Computed values

DFT (r2SCAN) predicts that the (100) surface of AuVO3 (Imma) has a surface energy per unit area of 0.15 J/m².
DFT (r2SCAN) predicts that beta-cadmium tellurite (temperature: 300) has a four-phonon contribution to the total scattering rate of heat-carrying phonons at 300 K (BTE, r2SCAN) of 14.9 % and a cutoff MFP giving half of the total lattice thermal conductivity at 300 K by the BTE with the r2SCAN meta-GGA of 11.4 nm.